Computed values

Q: What does GGA-PBE give for NbVC2 in P4/mmm?
A: The θ_D from the mean sound velocity is 829.0 K.

Task: estimate the SevenNet-l3i5 (machine-learned potential) result for ordered In0.25Al0.5Ga0.25P0.75Sb0.25 in P1.
Answer: θ_D from the mean sound velocity 337.0 K

Task: estimate the WC result for Al3Sn in Cmmm.
Answer: θ_D from the mean sound velocity 183.8 K

Q: What does r²SCAN give for alpha-elemental iron?
A: The θ_D from the mean sound velocity is 432.9 K.
Experiment gives it a Debye temperature of 460 K (α, calorimetric, specific heat).

Task: estimate the GFN1-xTB (tight binding) result for ordered GaP0.25As0.75 in Amm2.
Answer: θ_D from the mean sound velocity 293.6 K

Task: estimate the GGA-PBEsol result for ordered Ga0.5Al0.5Sb in P2/m.
Answer: θ_D from the mean sound velocity 251.1 K

Q: What does MACE-MPA-0 (machine-learned potential) give for Ge2SnN4 in P21/m?
A: The θ_D from the mean sound velocity is 425.5 K.

Q: What does Tersoff (force field) give for Ge5Si7 in Cm?
A: The θ_D from the mean sound velocity is 463.9 K.

Q: What does PET-OMat-S (machine-learned potential) give for perovskite potassium tantalum oxide?
A: The θ_D from the mean sound velocity is 589.9 K.
When it is measured, the Debye temperature is 311 K (single crystal).

Task: estimate the r²SCAN result for Ga2AlP3 in Imm2 (8 GPa).
Answer: θ_D from the mean sound velocity 483.5 K

Q: What does GGA-PBEsol give for cubic BaSnO3 in Pm-3m?
A: The θ_D from the mean sound velocity is 502.4 K.
Measurements on it find a Debye temperature of 522 K (ceramic, from elastic constants, 95% dense, ultrasonic pulse-echo).

Q: What does WC give for Hg3S2Te in I-4m2?
A: The θ_D from the mean sound velocity is 149.1 K.